Computed values

With optB86b-vdW, we obtain for substitutional Hf on the Bi site in anti-ThCr2Si2-type La$_2$BiO$_2$ (doped with 20% hafnium) a density of states within about 0.4 eV of the Fermi level of 0.256 states/eV per atom.
With SOGGA, we obtain for the (10-10) facet of Ti$_2$Rh$_3$Cu intermetallic (space group No. 164) (slab thickness = 3.7 Å) a work function of 4.27 eV.
With LDA+U, we obtain for substitutional C on the N site (site 1 of 3) in vanadium tungsten nitride VW$_5$N$_6$ (space group No. 187) (1 out of 24) a density of states within about 0.4 eV of the Fermi level of 0.480 states/eV per atom.
Calculations on the (10-10) surface of VIrGa (space group P-62m) (18.6 Å film) with HISS (remark: doubtful: the cells may be in different spin or electronic states, so their differences needn't come from the stated change) yield a work function of 4.44 eV.
With DD-r2SCANH, we obtain for Zr$_3$Ge$_3$N$_8$ (space group No. 44) a calculated widest gap near the Fermi level of 1.896 eV and a calculated gap between filled and empty levels of 1.896 eV.
Calculations on TlO$_4$Br(001) (space group No. 62) (slab thickness = 11.4 Å) with sX-LDA yield an ionization energy of 8.45 eV.
Calculations on a neutral vanadium vacancy defect in chromium vanadium tungsten nitride CrV$_2$WN$_4$ (space group No. 187) (supercell of 32 atoms) with r2SCAN (remark: doubtful) yield a mean outward shift of the defect site's first shell of neighbours of 0.065 Å and a largest shift of a host atom of 0.144 Å.
With r2SCAN, we obtain for Pt substituting for In in In2Si2O7 (space group Fd-3m) (1 in 8) a calculated widest gap near the Fermi level of 1.248 eV and a calculated gap between filled and empty levels of 1.248 eV.
With r2SCAN, we obtain for substitutional Al on the vanadium site in tantalum vanadium oxide TaVO$_5$ (space group No. 62) (1 out of 4) a largest spin moment on one atom of 0.254 μB.
With SevenNet-l3i5 (machine-learned potential), we obtain for a neutral C vacancy defect (site 1 of 2) in GeSi$_{11}$C$_2$ (space group No. 8) (pure-element reservoirs, 28-atom supercell) (remark: doubtful: a label or description may not fit the structure that was computed) a defect formation energy of 0.44 eV.
With r2SCAN0, we obtain for substitutional F on the O site in BaP$_2$O$_4$H$_4$ (space group No. 68) (1 out of 16) (remark: doubtful) a calculated widest gap near the Fermi level of 4.123 eV.
With r2SCAN+SOC, we obtain for TiRuRhIn (space group F-43m) (remark: doubtful: it includes the strain energy of another functional's geometry) an energy of formation of -0.67 eV/atom.